gas-phase reaction BiH2(vinyl) → BiH + C2H4 by transition-state theory on CCSD(T)//PBE0-D3(BJ) (remark: not checked against measurements; the products need a change of spin) => log10(k∞/s⁻¹) at 200 °C 0.1, log10(k∞/s⁻¹) at 300 °C 2.4, log10(k∞/s⁻¹) at 400 °C 4.0
gas-phase reaction PH2(SH) → PH + H2S by transition-state theory on ωB97M-V//PBE0-D3(BJ) (remark: not checked against measurements; the products need a change of spin) => log10(k∞/s⁻¹) at 200 °C -13.5, log10(k∞/s⁻¹) at 300 °C -8.8, log10(k∞/s⁻¹) at 400 °C -5.4
gas-phase reaction Ca(OEt)2 → CaH(OEt) + MeCHO by transition-state theory on ωB97M(2)//PBE0-D3(BJ) (remark: not checked against measurements; the saddle lies below the separated products) => log10(k∞/s⁻¹) at 200 °C -5.8, log10(k∞/s⁻¹) at 300 °C -1.4, log10(k∞/s⁻¹) at 400 °C 1.6
gas-phase reaction AlH2Me → AlH + CH4 by transition-state theory on ωB97M(2)//PBE0-D3(BJ) (remark: not checked against measurements) => log10(k∞/s⁻¹) at 200 °C -21.6, log10(k∞/s⁻¹) at 300 °C -15.3, log10(k∞/s⁻¹) at 400 °C -10.9
gas-phase reaction SiH3(CH2SiMe3) → SiH2 + SiMe4 by transition-state theory on CCSD(T)//PBE0-D3(BJ) (remark: not checked against measurements) => log10(k∞/s⁻¹) at 200 °C -18.9, log10(k∞/s⁻¹) at 300 °C -13.3, log10(k∞/s⁻¹) at 400 °C -9.3
the gas-phase reaction ZrCl3(NHEt) → ZrCl3(NH2) + C2H4 by transition-state theory on PBE0-D3(BJ) (remark: not checked against measurements) => log10(k∞/s⁻¹) at 200 °C -20.1, log10(k∞/s⁻¹) at 300 °C -14.2, log10(k∞/s⁻¹) at 400 °C -10.0
gas-phase reaction Ti(C5Me5)(OiPr)3 → Ti(C5Me5)H(OiPr)2 + Me2CO by transition-state theory on r²SCAN-D4//PBE0-D3(BJ) (remark: not checked against measurements) => log10(k∞/s⁻¹) at 200 °C -10.4, log10(k∞/s⁻¹) at 300 °C -6.2, log10(k∞/s⁻¹) at 400 °C -3.3
the gas-phase reaction AlH2(OtBu) → AlH + tBuOH by transition-state theory on r²SCAN-D4//PBE0-D3(BJ) (remark: not checked against measurements) => log10(k∞/s⁻¹) at 200 °C -17.2, log10(k∞/s⁻¹) at 300 °C -11.8, log10(k∞/s⁻¹) at 400 °C -8.0
gas-phase reaction W(NEt2)6 → WH(NEt2)5 + EtN=CHMe by transition-state theory on ωB97M-V//PBE0-D3(BJ) (remark: not checked against measurements) => log10(k∞/s⁻¹) at 200 °C -13.9, log10(k∞/s⁻¹) at 300 °C -9.1, log10(k∞/s⁻¹) at 400 °C -5.7
gas-phase reaction Bi(OEt)3 → Bi(OH)(OEt)2 + C2H4 by transition-state theory on r²SCAN-D4//PBE0-D3(BJ) (remark: not checked against measurements) => log10(k∞/s⁻¹) at 200 °C -12.3, log10(k∞/s⁻¹) at 300 °C -7.7, log10(k∞/s⁻¹) at 400 °C -4.5
gas-phase reaction AlCl2(NiPr2) → AlHCl2 + iPrN=CMe2 by transition-state theory on r²SCAN-D4//PBE0-D3(BJ) (remark: not checked against measurements; the saddle lies below the separated products) => log10(k∞/s⁻¹) at 200 °C 1.1, log10(k∞/s⁻¹) at 300 °C 3.2, log10(k∞/s⁻¹) at 400 °C 4.8
the gas-phase reaction AlMe2(iPr) → AlHMe2 + propene by transition-state theory on ωB97M-V//PBE0-D3(BJ) (remark: not checked against measurements) => log10(k∞/s⁻¹) at 200 °C -2.0, log10(k∞/s⁻¹) at 300 °C 0.6, log10(k∞/s⁻¹) at 400 °C 2.4
the gas-phase reaction GeH3(NHMe) → GeH4 + HN=CH2 by transition-state theory on CCSD(T)//PBE0-D3(BJ) (remark: not checked against measurements) => log10(k∞/s⁻¹) at 200 °C -26.0, log10(k∞/s⁻¹) at 300 °C -19.2, log10(k∞/s⁻¹) at 400 °C -14.4
gas-phase reaction SbH2(OMe) → SbH + MeOH by transition-state theory on ωB97M(2)//PBE0-D3(BJ) (remark: not checked against measurements; the products need a change of spin) => log10(k∞/s⁻¹) at 200 °C -8.4, log10(k∞/s⁻¹) at 300 °C -4.6, log10(k∞/s⁻¹) at 400 °C -1.9
gas-phase reaction GeH3(OiPr) → GeH2 + iPrOH by transition-state theory on CCSD(T)//PBE0-D3(BJ) (remark: not checked against measurements) => log10(k∞/s⁻¹) at 200 °C -12.5, log10(k∞/s⁻¹) at 300 °C -7.9, log10(k∞/s⁻¹) at 400 °C -4.7
gas-phase reaction P(vinyl)3 → PH(vinyl)2 + C2H2 by transition-state theory on CCSD(T)//PBE0-D3(BJ) (remark: not checked against measurements) => log10(k∞/s⁻¹) at 200 °C -19.5, log10(k∞/s⁻¹) at 300 °C -13.8, log10(k∞/s⁻¹) at 400 °C -9.8
gas-phase reaction SnMe3(OEt) → SnMe3(OH) + C2H4 by transition-state theory on r²SCAN-D4//PBE0-D3(BJ) (remark: not checked against measurements) => log10(k∞/s⁻¹) at 200 °C -13.2, log10(k∞/s⁻¹) at 300 °C -8.5, log10(k∞/s⁻¹) at 400 °C -5.1
the gas-phase reaction BiH2(OtBu) → BiH2(OH) + Me2C=CH2 by transition-state theory on CCSD(T)//PBE0-D3(BJ) (remark: not checked against measurements) => log10(k∞/s⁻¹) at 200 °C -12.9, log10(k∞/s⁻¹) at 300 °C -8.3, log10(k∞/s⁻¹) at 400 °C -5.0
the gas-phase reaction BH2(NHMe) → BH + MeNH2 by transition-state theory on ωB97M(2)//PBE0-D3(BJ) (remark: not checked against measurements; the saddle lies below the separated products; the program warned about an electronic state) => log10(k∞/s⁻¹) at 200 °C -38.8, log10(k∞/s⁻¹) at 300 °C -29.0, log10(k∞/s⁻¹) at 400 °C -22.1
gas-phase reaction V(NEt2)4 → V(NHEt)(NEt2)3 + C2H4 by transition-state theory on ωB97M-V//PBE0-D3(BJ) (remark: not checked against measurements) => log10(k∞/s⁻¹) at 200 °C -16.7, log10(k∞/s⁻¹) at 300 °C -11.5, log10(k∞/s⁻¹) at 400 °C -7.8
gas-phase reaction InMe2(NHEt) → InHMe2 + HN=CHMe by transition-state theory on ωB97M(2)//PBE0-D3(BJ) (remark: not checked against measurements) => log10(k∞/s⁻¹) at 200 °C -2.2, log10(k∞/s⁻¹) at 300 °C 0.5, log10(k∞/s⁻¹) at 400 °C 2.4
gas-phase reaction SbH2Br → SbH + HBr by transition-state theory on ωB97M-V//PBE0-D3(BJ) (remark: not checked against measurements; spin-contaminated; the products need a change of spin) => log10(k∞/s⁻¹) at 200 °C -9.1, log10(k∞/s⁻¹) at 300 °C -5.1, log10(k∞/s⁻¹) at 400 °C -2.3
the gas-phase reaction Si(iBu)4 → SiH(iBu)3 + Me2C=CH2 by transition-state theory on PBE0-D3(BJ) (remark: not checked against measurements) => log10(k∞/s⁻¹) at 200 °C -22.3, log10(k∞/s⁻¹) at 300 °C -15.9, log10(k∞/s⁻¹) at 400 °C -11.4
the gas-phase reaction SbH2(NH2) → SbH + NH3 by transition-state theory on PBE0-D3(BJ) (remark: not checked against measurements; the products need a change of spin) => log10(k∞/s⁻¹) at 200 °C -6.9, log10(k∞/s⁻¹) at 300 °C -3.4, log10(k∞/s⁻¹) at 400 °C -0.8